Computed values

Calculations on a surface N atom (bonded to 2 H and 2 Si; donating 2 H bonds to N; 1.4 Å below the adsorbate-free surface's top heavy atom) beside the adsorbed product of the step N-TaCl4* + NH3 → N-TaCl3(NH2)* + HCl (earlier: TaCl5 binds at N-H and loses Cl as HCl) on (0001) surface of β-Si3N4 with NH2 and NH coverages of 6.0 and 6.0 nm⁻² (0.67 nm⁻² coverage) with r²SCAN ΔSCF on r²SCAN+rVV10 geometries (remark: its lab check passed, but had no case like this; the product may have lower forms) yield a core-level N 1s binding energy (from the vacuum level of the adsorbate-free surface, calibrated to one measured line) of 402.80 eV, a core-level N 1s binding-energy shift (relative to the substrate's own line) of 2.38 eV, an initial-state part of the N 1s shift (relative to the substrate's own line) of 1.93 eV and a final-state (screening) part of the N 1s shift (relative to the substrate's own line) of 0.45 eV.